Computed values

| Compound | Symmetry | System | Theory | Remark | Substitution energy E_sub [eV] |
|---|---|---|---|---|---|
| YB6 | Pm-3m | Ba substituting for Y, 1 in 4 | DFT-HSE06 | - | -0.12 |
| BaAuZn2Ga | I4mm | substitutional hafnium on the barium site (Hf_Ba), 1 in every 5 substituted | DFT-HSE06 | - | 1.71 |
| CaMgScIn | F-43m | substitutional silver on the magnesium site (Ag_Mg), 1 in every 8 substituted | PET-OMat-S (machine-learned potential) | - | -0.52 |
| wurtzite MgTe | P6_3mc | substitutional mercury on the magnesium site (Hg_Mg), 1 in every 18 substituted | DFT (LDA) | doubtful: it includes the strain energy of another functional's geometry | 1.48 |
| In5AlP4As2 | Pm | substitutional germanium on the phosphorus site (Ge_P) (site 3 of 4), 1 in every 16 substituted | PET-OMat-S+D3(BJ) (machine-learned potential) | - | 1.26 |
| CuO | P4_2/mmc | substitutional sulfur on the oxygen site (S_O), 1 in every 16 substituted | r²SCAN+D3(BJ) | doubtful: a missing or small moment may come from starting with too little spin, or none | 1.55 |
| H2InAsO5 | P-1 | substitutional cadmium on the indium site (Cd_In), 1 in every 4 substituted | DFT-r2SCAN | - | 3.31 |
| beta-MgMoO4 | - | substitutional tin on the molybdenum site (Sn_Mo) (site 2 of 2), 1 in every 4 substituted | DFT-PBEsol | - | 7.09 |
| ordered W1.5Mo1.5Pt | P4mm | substitutional palladium on the platinum site (Pd_Pt) (next to 4 Mo and 8 W), 1 in every 8 substituted | optB88-vdW | doubtful: it includes the strain energy of another functional's geometry | 0.79 |
| CoPt6In | Pmmm | substitutional nickel on the cobalt site (Ni_Co), 1 in every 4 substituted | DFT-r2SCAN | doubtful | 0.30 |
| Ge5Si2C | Cmm2 | substitutional boron on the carbon site (B_C), 1 in every 4 substituted | PET-OMAD-S (machine-learned potential) | - | -1.19 |
| La2YLuO6 | P2_1/c | substitutional titanium on the lutetium site (Ti_Lu), 1 in every 4 substituted | DFT-HSE06 | - | 1.45 |